Calculated properties

TbYSe2 (R-3m) / linear response in r2SCAN / λ: 0.93
ReIn₆O₁₂ (R3̄) / DFT-r2SCAN / volume: 12 A^3/atom
Sn₄La₈O₃ (P4mm) / DFT-r2SCAN / volume: 28 A^3/atom
MnMgS₂ (P4̄m2) / DFT-r2SCAN / largest local moment: 4.16 Bohr magnetons / saturation magnetisation μ_0M_s: 0.00 T / energy of the lowest non-ferromagnetic order relative to the ferromagnetic state: -106 meV per magnetic atom
La4B6O15 (C2/c) / Boltzmann equation in r2SCAN / ratio of coherence conductivity κ_c to total lattice thermal conductivity κ_L at 300 K (BTE with the r2SCAN functional): 16.00 % / average phonon broadening relative to mode frequency at 300 K from the BTE with the r2SCAN functional: 1.80 %
AlIn₃Na₄Te₈ (P4̄) / Meep, on r2SCAN+rVV10 with the gap of HSE06 / wire-grid polarizer extinction ratio at 248 nm: 54.2 dB / transmission of the wire grid at 248 nm: 41 %
Cu₃Ir₂ (R3̄m), (011̄2) surface / DFT-PBEsol / vacuum work function: 5.1 eV
NaAgAl3Si (P4/nmm), spin-orbit: if heavy / DFT-r2SCAN / electron-phonon resistivity at 300 K along the direction of highest conductivity: 13.87 μΩ·cm / ratio of the resistivity along the least conductive direction to that along the most conductive: 147.50 / phonon contribution to the resistivity at 77 K from Ziman's formula with the r2SCAN functional and any spin-orbit coupling (SOC) correction: 2.80 μΩ·cm / (1/ρ)(dρ/dT) of the phonon-limited resistivity at 300 K in r2SCAN with any SOC correction: 0.380 % per K / Drude relaxation time at 300 K (r2SCAN, with any spin-orbit correction): 16.2 fs / ω_p (r2SCAN + SOC correction, if any): 3.82 eV